{"compound": "BaCaMgP2", "space_group": "Cmc21, No. 36", "system": "temperature: 300 K", "method": "r2SCAN+rVV10", "phonon frequency at which cumulative κ_lat reaches 50% of the total [cm^-1]": 46, "phonon frequency at which cumulative κ_lat reaches 90% of the total [cm^-1]": 192}
{"compound": "Mg3WN4", "space_group": "Pmn21, No. 31", "system": "temperature: 600 K", "method": "r2SCAN", "phonon frequency at which cumulative κ_lat reaches 50% of the total [cm^-1]": 71, "phonon frequency at which cumulative κ_lat reaches 90% of the total [cm^-1]": 221}
{"compound": "calcium orthogermanate", "space_group": "P21/c, No. 14", "system": "temperature: 300 K", "method": "r2SCAN", "phonon frequency at which cumulative κ_lat reaches 50% of the total [cm^-1]": 67, "phonon frequency at which cumulative κ_lat reaches 90% of the total [cm^-1]": 282}
{"compound": "MgGe(PO4)2", "space_group": "C2/m, No. 12", "system": "temperature: 300 K", "method": "r2SCAN", "phonon frequency at which cumulative κ_lat reaches 50% of the total [cm^-1]": 108, "phonon frequency at which cumulative κ_lat reaches 90% of the total [cm^-1]": 257}
{"compound": "AgCuGeSe3", "space_group": "Cc, No. 9", "system": "temperature: 300 K", "method": "r2SCAN", "phonon frequency at which cumulative κ_lat reaches 50% of the total [cm^-1]": 23, "phonon frequency at which cumulative κ_lat reaches 90% of the total [cm^-1]": 77}
{"compound": "ordered Mg0.5Zn0.5SiP2", "space_group": "I-4, No. 82", "system": "temperature: 600 K", "method": "r2SCAN", "phonon frequency at which cumulative κ_lat reaches 50% of the total [cm^-1]": 55, "phonon frequency at which cumulative κ_lat reaches 90% of the total [cm^-1]": 157}
{"compound": "ZnCrTiS4", "space_group": "Imma, No. 74", "system": "temperature: 300 K", "method": "r2SCAN", "phonon frequency at which cumulative κ_lat reaches 50% of the total [cm^-1]": 51, "phonon frequency at which cumulative κ_lat reaches 90% of the total [cm^-1]": 135}
{"compound": "Sr2CaPtO6", "space_group": "P21/c", "system": "at 300 K", "method": "r2SCAN", "phonon frequency at which cumulative κ_lat reaches 50% of the total [cm^-1]": 53, "phonon frequency at which cumulative κ_lat reaches 90% of the total [cm^-1]": 132}
{"compound": "Ba2Hf3O8", "space_group": "C2/m, No. 12", "system": "temperature: 600 K", "method": "r2SCAN", "phonon frequency at which cumulative κ_lat reaches 50% of the total [cm^-1]": 46, "phonon frequency at which cumulative κ_lat reaches 90% of the total [cm^-1]": 147}
{"compound": "spinel zinc chromite", "system": "temperature: 300 K", "method": "r2SCAN+U", "phonon frequency at which cumulative κ_lat reaches 50% of the total [cm^-1]": 74, "phonon frequency at which cumulative κ_lat reaches 90% of the total [cm^-1]": 233}
{"compound": "double perovskite Ca2ScTaO6", "system": "temperature: 300 K", "method": "r2SCAN", "phonon frequency at which cumulative κ_lat reaches 50% of the total [cm^-1]": 72, "phonon frequency at which cumulative κ_lat reaches 90% of the total [cm^-1]": 234}
{"compound": "Al2BiP", "space_group": "I-42d, No. 122", "system": "temperature: 300 K", "method": "r2SCAN+rVV10", "phonon frequency at which cumulative κ_lat reaches 50% of the total [cm^-1]": 32, "phonon frequency at which cumulative κ_lat reaches 90% of the total [cm^-1]": 64}
{"compound": "rutile-type magnesium hydride", "system": "temperature: 300 K", "method": "r2SCAN", "phonon frequency at which cumulative κ_lat reaches 50% of the total [cm^-1]": 148, "phonon frequency at which cumulative κ_lat reaches 90% of the total [cm^-1]": 320}
{"compound": "ordered Ga0.75Al0.25N", "space_group": "Cm, No. 8", "system": "temperature: 600 K", "method": "r2SCAN", "phonon frequency at which cumulative κ_lat reaches 50% of the total [cm^-1]": 94, "phonon frequency at which cumulative κ_lat reaches 90% of the total [cm^-1]": 200}
{"compound": "YInTeO6", "space_group": "P-31c, No. 163", "system": "temperature: 600 K", "method": "r2SCAN", "phonon frequency at which cumulative κ_lat reaches 50% of the total [cm^-1]": 61, "phonon frequency at which cumulative κ_lat reaches 90% of the total [cm^-1]": 171}
{"compound": "IrTaO4", "space_group": "I41md", "system": "at 600 K", "method": "r2SCAN", "phonon frequency at which cumulative κ_lat reaches 50% of the total [cm^-1]": 64, "phonon frequency at which cumulative κ_lat reaches 90% of the total [cm^-1]": 196}
{"compound": "BaYSi4N7", "space_group": "P63mc", "system": "at 600 K", "method": "r2SCAN", "phonon frequency at which cumulative κ_lat reaches 50% of the total [cm^-1]": 73, "phonon frequency at which cumulative κ_lat reaches 90% of the total [cm^-1]": 320}
{"compound": "Ge2ON2", "space_group": "Cmc21, No. 36", "system": "temperature: 600 K", "method": "r2SCAN", "phonon frequency at which cumulative κ_lat reaches 50% of the total [cm^-1]": 68, "phonon frequency at which cumulative κ_lat reaches 90% of the total [cm^-1]": 182}
{"compound": "SrHf(BO3)2", "space_group": "R-3", "system": "at 600 K", "method": "r2SCAN", "phonon frequency at which cumulative κ_lat reaches 50% of the total [cm^-1]": 60, "phonon frequency at which cumulative κ_lat reaches 90% of the total [cm^-1]": 217}
{"compound": "MnPtTeO6", "space_group": "P-31c, No. 163", "system": "temperature: 600 K", "method": "r2SCAN+U", "phonon frequency at which cumulative κ_lat reaches 50% of the total [cm^-1]": 72, "phonon frequency at which cumulative κ_lat reaches 90% of the total [cm^-1]": 152}
{"compound": "AgRhSnS4", "space_group": "Imma, No. 74", "system": "temperature: 300 K", "method": "r2SCAN", "phonon frequency at which cumulative κ_lat reaches 50% of the total [cm^-1]": 38, "phonon frequency at which cumulative κ_lat reaches 90% of the total [cm^-1]": 128}
{"compound": "α-bismuth oxide", "space_group": "P21/c, No. 14", "system": "temperature: 300 K", "method": "r2SCAN", "phonon frequency at which cumulative κ_lat reaches 50% of the total [cm^-1]": 35, "phonon frequency at which cumulative κ_lat reaches 90% of the total [cm^-1]": 167}
{"compound": "ZnBe3Se4", "space_group": "P-43m, No. 215", "system": "temperature: 300 K", "method": "r2SCAN", "phonon frequency at which cumulative κ_lat reaches 50% of the total [cm^-1]": 58, "phonon frequency at which cumulative κ_lat reaches 90% of the total [cm^-1]": 152}
{"compound": "LaMnN2", "space_group": "Pmmn, No. 59", "system": "temperature: 300 K", "method": "r2SCAN", "phonon frequency at which cumulative κ_lat reaches 50% of the total [cm^-1]": 75, "phonon frequency at which cumulative κ_lat reaches 90% of the total [cm^-1]": 289}